Computed values

Compound; Case; Functional; Remark; Result
α-cristobalite SiO2(101) surface with 4.9 single silanols/nm²; "etch step (*O)ZrF3 + HCl(g) → *OH + ZrClF3(g) (HCl breaking the last Zr-O back bond; once the site has reacted with 2 HF; Zr in place of the reacting Si atom; the site also has a dative bond to *OH), 1.63 nm² cell"; r2SCAN+rVV10; not checked against measurements; "adsorption energy before reaction (negative if bound) -0.38 eV; reaction energy (from the separated reactants to the separated products) 1.10 eV; reaction energy (from the separated reactants to the separated products, at the best site found) 1.00 eV; reaction energy (from the separated reactants to the adsorbed products, before desorption) -0.39 eV; desorption energy of the gaseous product 1.48 eV"
HfF4(100); "ligand transfer F* + BCl3 → Cl* + BFCl2, which hands Cl to a top Hf atom (originally bonded to 6 F; already with 2 Cl in place of as many F), 1.52 nm² cell"; rev-vdW-DF2//r2SCAN+rVV10; not checked against measurements; adsorption energy before reaction (negative if bound) -0.23 eV
hydroxylated monoclinic HfO2(-111), with 2.3 terminal OH and 2.3 bridging OH per nm²; "reaction O-AlMeCl* + H2O → O-AlCl(OH)* + CH4 (co-reactant's ligand exchange; following O-H* + AlMe2Cl → O-AlMeCl* + CH4; the grafted Al is bonded to one O and one OH of the surface), 1.31 nm² cell"; r2SCAN+rVV10; not checked against measurements; "adsorption energy before reaction (negative if bound) -1.45 eV; reaction energy (from the separated reactants to the separated products) -1.44 eV; reaction energy (from the separated reactants to the separated products, at the best site found) -1.89 eV; reaction energy (from the separated reactants to the adsorbed products, before desorption) -1.75 eV; desorption energy of the gaseous product 0.31 eV"
H-saturated Ge(100)-(2×1) dimer surface, one H per dimer atom; reaction Ge-H* + InMe3 → Ge-Me* + InHMe2 (ligand's swap with surface hydrogen), 1.28 nm² cell; r2SCAN+rVV10; not checked against measurements; "adsorption energy before reaction (negative if bound) -0.56 eV; reaction energy (from the separated reactants to the separated products) -0.09 eV; reaction energy (from the separated reactants to the adsorbed products, before desorption) -0.57 eV; desorption energy of the gaseous product 0.49 eV"
otherwise H-covered Si(001)-2×1; reaction Sb(CH3)3(g) → Sb(CH3)2* + CH3* (dissociative adsorption) at the two atoms of one dimer (bare Si and bare Si), 2.36 nm² cell; RPBE//r2SCAN+rVV10; not checked against measurements; "adsorption energy before reaction (negative if bound) -0.49 eV; reaction energy (from the separated reactants to the product) -2.04 eV"
β-Si3N4(0001) at surface densities of 6.0 F nm⁻² and 6.0 NH nm⁻²; "etch step (*N)SiF3 + H2O(g) → *NH + SiF3(OH)(g) (H2O breaking the last Si-N back bond; once the site has reacted with 2 HF), 1.50 nm² cell"; HSE06-D3(BJ)//r2SCAN+rVV10; not checked against measurements; "adsorption energy before reaction (negative if bound) -0.44 eV; reaction energy (from the separated reactants to the separated products) -0.41 eV; reaction energy (from the separated reactants to the adsorbed products, before desorption) -0.71 eV; desorption energy of the gaseous product 0.30 eV"
(01-12) InF3 surface; "ligand transfer F* + AlCl(CH3)2 → Cl* + AlF(CH3)2, which hands Cl to a top In atom (originally bonded to 6 F; already with 2 Cl in place of as many F), 1.17 nm² cell"; RPBE//r2SCAN+rVV10; not checked against measurements; adsorption energy before reaction (negative if bound) -0.63 eV
bare TiN(100); reaction Ti(OiPr)4 → Ti(OiPr)3* + OiPr* (dissociative adsorption), 1.16 nm² cell; r2SCAN+rVV10; not checked against measurements; adsorption energy before reaction (negative if bound) -4.51 eV